DFT results

1. orthorhombic Pt$_3$In$_2$Si (#63): DFT (r2SCAN) cell volume per atom 18.3 A^3/atom
2. tetragonal KVCl$_4$ (#141): r2SCAN+U+rVV10 cell volume per atom 31.6 A^3/atom
3. monoclinic K$_2$Ga$_2$As$_2$O (#12): DFT (r2SCAN) cell volume per atom 22.7 A^3/atom
4. tetragonal Sc$_3$Ag$_2$ (#123): DFT (r2SCAN) cell volume per atom 21.1 A^3/atom
5. orthorhombic Sr$_2$Pt$_3$ (#64): DFT (r2SCAN) cell volume per atom 23.2 A^3/atom
6. YScPTe (R3m): DFT (r2SCAN) cell volume per atom 23.9 A^3/atom
7. cubic antiperovskite Sr$_3$PN: r2SCAN+rVV10 cell volume per atom 25.4 A^3/atom
8. hexagonal ScNi$_6$Sn$_6$ (#191): DFT (r2SCAN) cell volume per atom 16.2 A^3/atom
9. rhombohedral TlAg$_6$F$_{12}$ (#148): DFT (r2SCAN) cell volume per atom 15.1 A^3/atom
10. monoclinic Sr$_2$Pd (#12): r2SCAN+rVV10 cell volume per atom 35.6 A^3/atom
11. NbRuGe (P-62m): DFT (r2SCAN) cell volume per atom 15.4 A^3/atom
12. Ca2AlVO6 (C2/m): DFT (r2SCAN) cell volume per atom 10.3 A^3/atom
13. KPH2S4 (I222): DFT (r2SCAN) cell volume per atom 20.1 A^3/atom
14. tetragonal VW$_2$Al (#131): DFT (r2SCAN) cell volume per atom 14.8 A^3/atom
15. triclinic CuZnMo$_2$O$_8$ (#1): DFT (r2SCAN) cell volume per atom 14.3 A^3/atom
16. orthorhombic Sr$_2$Rh$_4$Bi$_3$ (#64): DFT (r2SCAN) cell volume per atom 22.2 A^3/atom